Q: What does MACE-MPA-0 (machine-learned potential) give for YAl2 (Fd-3m) (at 2 GPa)?
A: The lowest optical phonon at the zone centre (negative if imaginary) is 121.9 cm⁻¹.